DFT results

According to r2SCAN, from the optical spectrum, SnNbSe2 in P-6m2 has an intraband plasma energy ħω_p of 3.91 eV.
According to r2SCAN, from the optical spectrum, cubic NiSbSe in P213 has an intraband plasma energy ħω_p of 2.93 eV.
At the r2SCAN+rVV10, from the optical spectrum level, tetragonal palladium tin selenide (Pd5SnSe2) in I4/mmm shows an intraband plasma energy ħω_p of 3.07 eV.
According to r2SCAN, from the optical spectrum, tetragonal titanium germanide (Ti3Ge) in I-4 has an intraband plasma energy ħω_p of 1.49 eV.
According to r2SCAN, from the optical spectrum, orthorhombic Ho-Fe-Co compound HoFeCo in Imma has an intraband plasma energy ħω_p of 3.57 eV.
At the r2SCAN, from the optical spectrum level, Sc4GeTe3 in Cmmm shows an intraband plasma energy ħω_p of 3.22 eV.
According to PBEsol, from the optical spectrum, hexagonal Ag-Zn compound AgZn5 in P-62m (wavelength: 1064, thickness: 10) has an intraband plasma energy ħω_p of 6.79 eV.
At the r2SCAN, from the optical spectrum level, LaGeSi in Imma shows an intraband plasma energy ħω_p of 4.70 eV.
At the r2SCAN, from the optical spectrum level, Sr3Ir in Cmcm (wavelength: 800, thickness: 10) shows an intraband plasma energy ħω_p of 2.57 eV.
At the r2SCAN, from the optical spectrum level, cubic sodium strontium boride (NaSrB12) in Fm-3m shows an intraband plasma energy ħω_p of 3.88 eV.
According to r2SCAN+rVV10, from the optical spectrum, orthorhombic yttrium germanide (YGe3) in Cmcm has an intraband plasma energy ħω_p of 5.29 eV.
At the r2SCAN, from the optical spectrum level, cubic terbium antimonide (TbSb) in Pm-3m shows an intraband plasma energy ħω_p of 3.84 eV.